Computed values

trigonal bismuth tellurobromide (BiTeBr) [P3m1] / r2SCAN+rVV10 / LTC in the direction of easiest heat flow at room temperature from the phonon Boltzmann equation at the r2SCAN level 3.02 W/(m K)
orthorhombic AlYLa<sub>2</sub>Te<sub>6</sub> [Cmc2<sub>1</sub>], temperature: 300 / r2SCAN+rVV10 / LTC in the direction of easiest heat flow at room temperature from the phonon Boltzmann equation at the r2SCAN level 1.44 W/(m K) / lattice contribution to the thermal conductivity at room temperature (directional average, single isotope per element, r2SCAN + BTE) 1.33 W/(m K) / four-phonon contribution to the total scattering rate of heat-carrying phonons at room temperature (BTE, r2SCAN) 9.2 % / r2SCAN BTE mean free path Λ<sub>50</sub> at 50% thermal conductivity accumulation at room temperature 34.4 nm / r2SCAN phonon thermal conductivity in the a direction at room temperature from Boltzmann transport theory 1.44 W/(m K) / b-axis lattice thermal conductivity at room temperature from the Boltzmann transport equation with r2SCAN 1.14 W/(m K)